Simulation summary

Task: estimate the r2SCAN result for a-ZrO2 with a crystalline Ti3ZrN4 metal gate (remark: a learned potential made the glass).
Answer: vacuum work function of the separated metal slab 2.639 eV and rigid work of separation 2.244 J/m²

Task: estimate the r2SCAN result for Tc3Ru on amorphous HfO2 (remark: a learned potential made the glass).
Answer: vacuum work function of the separated metal slab 4.271 eV and rigid work of separation 2.522 J/m²